Computed values

formula; functional; remark; reaction energy for separately adsorbed reactants and products [eV]
bond scission of adsorbed CH₂CHCHCH₂O that gives CH₂CHCHCH₂* and O* on ruthenium (10-15); RPBE//rev-vdW-DF2; not checked against measurements; -1.12
the reaction MoH(EtCp)* → MoH* + (EtCp)* on Mo(110); rev-vdW-DF2; this method puts whole depositions too far uphill; 0.21